DFT results

BaCa3BiTe2Br (#71) by PET-OMat-S (machine-learned potential) => polycrystalline shear wave velocity 1.937 km s⁻¹, θD^el 193.6 K
BiAsO4 (#60) by r²SCAN => formation enthalpy -1.42 eV per atom; vs lab value: BiAsO4 (phase not stated): formation enthalpy = -795.21 kJ/mol, or -1.3736 eV/atom (298.15 K)
alpha-PbO (#129), under uniaxial strain of +3% in the [001] direction by r²SCAN+rVV10 => a-axis lattice constant 3.977 Å, ρ 9.118 g/cm³, average distance from each atom to its closest neighbor 2.320 Å, minimum first-shell coordination distance d_min of O 2.320 Å, longest O–neighbour distance in the first coordination sphere 2.320 Å, average strain perpendicular to the loading direction -0.345 %; vs lab value: unstrained PbO (red, tetragonal, P4/nmm): a = 3.99 Å (X-ray diffraction); unstrained PbO (α, P4/nmm): density = 9.13 g/cm³
In2Al (C2/m) by r²SCAN => cell volume per atom 23.1 Å³ per atom